Relaxed structures from a DFT study of Hf on Al's site next to a vacancy of Al in Al2O3 (C2/m); on the Al site with 4 O at a mean 1.77 Å and the Al site with 6 O at a mean 1.93 Å

They can include metastable forms, forms that only their symmetry keeps from distorting, and reference structures, such as a clean host or a free molecule. Many lattices were held, and may come from another functional. Learned potentials proposed many of the starting structures, and made any amorphous part.

A supercell with the defect (74 Al, 1 Hf and 114 O atoms, charge -1, net moment 1 μB), relaxed in HSE06:
189
Lattice="1.3533 11.64 -5.4554 -10.4556 5.82 -5.4297 3.1978 7.275 10.8979" pbc="T T T"
Al -8.449 14.584 -9.283
Al -8.452 17.466 -9.266
O -8.003 11.805 -7.672
O -8.062 14.612 -7.572
O -8.045 17.487 -7.56
Al -5.202 12.947 -7.063
Al -5.2 15.935 -7.055
O -4.285 14.459 -6.778
Hf -8.188 10.183 -6.538
Al -2.446 14.507 -6.451
Al -8.335 13.2 -6.423
Al -8.348 16.049 -6.424
O -0.562 11.644 -5.804
O -6.517 13.094 -5.828
O -6.5 15.995 -5.813
O -6.503 18.897 -5.807
O -6.39 10.177 -5.619
Al -4.47 10.175 -5.332
O -2.601 10.185 -5.159
O -8.494 11.715 -5.052
O -2.568 13.077 -5.08
O -8.497 14.57 -5.064
O -2.587 15.992 -5.089
O -8.494 8.659 -5.028
Al -6.63 14.534 -4.457
Al -6.659 17.452 -4.453
Al -6.67 20.373 -4.45
Al -6.623 5.804 -4.442
Al -0.838 10.193 -4.423
Al -0.756 13.097 -4.444
Al -6.668 8.701 -4.345
Al -6.673 11.641 -4.341
O -4.846 8.749 -4.214
O -4.852 11.586 -4.212
O 1.055 10.205 -4.122
O 1.081 13.105 -4.126
O -4.795 14.481 -4.13
O -4.816 17.426 -4.134
Al -3.891 15.953 -3.862
Al -3.874 7.352 -3.84
Al -3.873 12.972 -3.843
O -6.938 4.349 -3.308
O -6.958 7.236 -3.28
O -1.069 8.727 -3.306
O -1.073 11.655 -3.306
O -6.956 13.109 -3.29
O -1.052 14.557 -3.313
O -6.953 15.991 -3.324
O -6.956 18.897 -3.318
O -6.95 21.799 -3.294
O -7.049 10.168 -3.242
O -3.485 15.986 -2.165
O -3.49 18.915 -2.157
O -3.483 4.335 -2.127
O -3.49 7.261 -2.12
O -3.497 13.068 -2.126
O -3.404 10.176 -2.015
Al -0.707 5.841 -1.626
Al -6.557 7.236 -1.578
Al -0.661 8.74 -1.608
Al -6.56 10.161 -1.572
Al -0.672 11.651 -1.605
Al -6.554 13.095 -1.586
Al -0.66 14.562 -1.601
Al -6.574 15.998 -1.616
Al -0.625 17.474 -1.572
Al -6.577 18.907 -1.615
Al -6.557 21.815 -1.598
O 0.21 4.362 -1.364
O -5.63 5.772 -1.303
O 0.271 7.274 -1.331
O -5.604 8.704 -1.331
O 0.261 10.197 -1.311
O -5.615 11.621 -1.332
O 0.261 13.099 -1.312
O -5.62 14.556 -1.327
O 0.273 16.001 -1.307
O -5.636 17.453 -1.318
O -5.631 20.354 -1.317
Al -3.778 17.45 -1.052
Al -3.792 5.786 -1.005
Al 2.104 13.129 -0.984
Al -3.788 14.543 -1.032
Al -3.79 20.362 -1.015
Al -3.803 8.67 -0.941
Al -3.811 11.679 -0.926
O -1.961 2.902 -0.359
O -1.969 5.825 -0.364
O -1.971 8.749 -0.375
O -1.972 11.626 -0.365
O -7.826 13.155 -0.367
O -1.979 14.539 -0.376
O -1.993 17.461 -0.442
O -7.824 10.119 -0.345
O -3.96 15.999 0.312
O -3.96 18.926 0.316
O -3.942 7.263 0.385
O -3.956 10.187 0.422
O 1.956 11.646 0.368
O -3.959 13.09 0.385
O 1.959 14.552 0.374
O -3.947 21.831 0.378
Al -2.114 4.365 1.007
Al -2.114 7.279 1.028
Al -2.117 10.209 1.021
Al -8.12 11.631 1.033
Al -2.107 13.141 1.037
Al -2.158 16.008 0.962
Al -2.154 18.925 0.961
O -0.258 4.372 1.279
O -0.278 7.315 1.294
O -6.174 8.705 1.319
O -0.268 10.225 1.324
O -6.21 11.625 1.32
O -0.264 13.172 1.331
O -6.186 14.524 1.303
O -6.189 20.407 1.309
O -0.401 16.035 1.431
O -6.143 17.463 1.375
O -0.397 18.896 1.431
Al -5.247 15.959 1.523
Al -5.249 18.965 1.522
Al 0.652 2.918 1.643
Al 0.635 5.851 1.593
Al -5.254 7.251 1.608
Al 0.664 8.766 1.624
Al -5.28 10.177 1.627
Al 0.653 11.702 1.613
Al -5.27 13.065 1.624
Al 0.667 14.687 1.614
O -2.407 8.746 2.141
O -2.402 11.674 2.144
O -2.485 14.57 2.149
O -2.382 17.467 2.059
O -2.477 20.365 2.144
O -2.377 5.823 2.15
Al -0.595 17.466 2.575
O -4.802 15.838 3.229
O 1.048 2.927 3.337
O 1.082 5.837 3.254
O 1.054 8.745 3.325
O -4.849 10.172 3.326
O 1.051 11.665 3.322
O -4.863 13.036 3.331
O 1.11 14.564 3.318
O 1.053 17.46 3.311
O 1.116 20.354 3.314
Al -2.009 14.701 3.841
Al -2.007 8.761 3.853
Al -2.003 11.712 3.852
O -1.083 7.311 4.145
O -1.092 10.232 4.132
O -1.093 13.192 4.124
O -6.977 14.552 4.146
O -1.006 16.151 4.132
O -1.004 18.771 4.132
O -6.978 11.625 4.158
Al 0.748 13.127 4.449
Al 0.868 16.022 4.439
Al 0.873 18.897 4.441
Al 0.771 4.431 4.49
Al 0.768 7.231 4.488
Al 0.748 10.189 4.459
Al -5.139 11.601 4.482
Al -5.138 14.444 4.485
O -3.324 8.743 5.079
O 2.601 10.209 5.07
O -3.298 11.647 5.097
O 2.607 13.088 5.081
O -3.32 14.548 5.082
O 2.627 16.003 5.093
O 0.711 5.825 5.678
O 0.605 8.731 5.819
O 0.601 11.646 5.814
O -5.297 13.075 5.846
O 0.628 14.559 5.816
Al 2.426 8.708 6.42
Al 2.431 11.64 6.426
Al 2.432 14.564 6.438
Al -3.446 10.156 6.476
O -1.603 10.129 6.787
O -1.59 13.11 6.789
Al -0.685 8.608 7.064
Al -0.695 11.613 7.06
O 2.155 7.286 7.589
O 2.149 10.182 7.556
O 2.14 13.099 7.564
Al 2.554 7.261 9.285
Al 2.488 10.154 9.268
